First-principles data

Within DFT (r2SCAN), Zr2NbIn (#123) is found to have a mean interband ε2 from 800 to 2500 nm of 30.

Within DFT (r2SCAN), ZrCoNi2 (#123) is found to have a mean interband ε2 from 800 to 2500 nm of 23.